First-principles data

a single Sb adatom on Ni(100) / transition-state theory on RPBE (remark: the same calculation in r2SCAN+rVV10 missed its lab check on barriers) / k_hop per path along the easiest direction (T = 25 °C): 1.2 s⁻¹ / k_hop per path along the easiest direction (T = 100 °C): 350 s⁻¹ / k_hop per path along the easiest direction (T = 250 °C): 230000 s⁻¹ / k_hop per path along the easiest direction (T = 400 °C): 8.5e+06 s⁻¹